We ran DFT-r2SCAN on HgHf2Ti in #123 (in the unit cell of MgHf2Ti) and found that its mean Fermi velocity is 2.356 10⁵ m/s.